Crystal  System  Functional  Remark  Enthalpy of mixing from the two-dimensional end members MoSe₂ and MoS₂ of the same structure type [meV atom⁻¹]
Mo3SeS5  sheet  Stillinger-Weber (force field)  doubtful: the cell and its end members may not have kept one structure  5.736